DFT results

With r2SCAN+U, we obtain for monoclinic RaLaCo2O5 [C2/m, #12] a m_e* of 1.80 m_e.